First-principles data

| Compound | Space group | System | Method | Remark | Result |
|---|---|---|---|---|---|
| Pd3AuTe8 | C2/m | neutral antisite gold on the palladium sublattice (AuPd) (site 2 of 2), 36 atoms/cell | HISS | - | near-Fermi-level density of states (DOS, window half-width ≈ 0.4 eV) 0.401 states/eV per atom |
| Ba2SrCa (11-20) | R3m | d_slab = 4.2 Å | DFT-r2SCAN | doubtful: the cells may differ in a second way, such as a distortion that only some of them made, so their differences needn't come from the stated change | near-Fermi-level density of states (DOS, window half-width ≈ 0.2 eV) 2.053 states/eV per atom |
| Tl4InBr5 | I4/m | (110) surface, 22.0 Å film | vdW-DF2 | - | E_vac − E_VBM 5.26 eV |
| Nb2Ni | I4/mcm | zirconium-for-niobium substitution (ZrNb), site fraction 1/16 | r²SCAN+rVV10 | - | near-Fermi-level density of states (DOS, window half-width ≈ 0.4 eV) 0.991 states/eV per atom |
| Cu2Sb-type manganese aluminum germanide | P4/nmm | silicon-for-manganese substitution (SiMn), x_Si = 12.5% | HISS | - | near-Fermi-level density of states (DOS, window half-width ≈ 0.4 eV) 0.212 states/eV per atom; spin polarization P close to the Fermi level -18.60 %; total spin moment m_s of the cell 18.06 μ_B; maximum spin magnetic moment on a single atom 3.404 μ_B |
| BaSrCrO4 (010) | P2_1/m | d_slab = 11.5 Å | HISS | - | calculated E_gap 4.10 eV |
| PdCo2Ta4Se12 | - | neutral selenium vacancy (VSe) (site 6 of 6) in a sheet, 38 atoms/cell | HISS | - | E_vac − E_VBM 5.72 eV |
| FeNi6Ge | P4/mmm | - | DFT-PBEsol | - | near-Fermi-level density of states (DOS, window half-width ≈ 0.4 eV) 0.808 states/eV per atom; spin polarization P close to the Fermi level -32.17 %; maximum spin magnetic moment on a single atom 2.908 μ_B |
| HfTa4Ir5 (110) | P4/mmm | d_slab = 8.1 Å | DFT-r2SCAN | - | work function 4.45 eV |
| CsRbTe3 | Cc | neutral antisite cesium on the rubidium sublattice (CsRb), 30-atom supercell, elemental reference states | DFT-HSE06 | doubtful: it includes the strain energy of another functional's geometry | formation energy E_f -0.01 eV |
| FeNi5 | Cmmm | - | DFT-PBEsol | - | a 3.481 Å; b 10.39 Å; cell length c 3.492 Å; ρ 9.188 g/cm³; ⟨d_NN⟩ 2.443 Å; shortest interatomic distance 2.440 Å |
| Pb2SeTe | Pmm2 | - | PET-OMat-S (machine-learned potential) | - | atomic volume 33.3 Å^3/atom |